Simulation summary

compound & space group & method & result \\
\hline
Mn8Ga4CN3 & P-3m1, trigonal & r²SCAN & DOS at E_F 0.44 per eV per atom \\
Cs4RbCuO2Se & P4/mmm & r2SCAN+rVV10 & hole effective mass in the ab plane 1.8 m_e; m*_h,∥c 50 m_e \\
AgAu4Al & Cmmm & r²SCAN & reflectance at 450 nm 57 %; reflectance at 550 nm 75 %; reflectance at 633 nm 80 %; reflectance at 650 nm 81 % \\
IrPd4Al5 & P4/mmm & r²SCAN & average net Bader charge per Ir atom -2.52 e; average net Bader charge per Pd atom -1.78 e; average net Bader charge per Al atom 1.93 e \\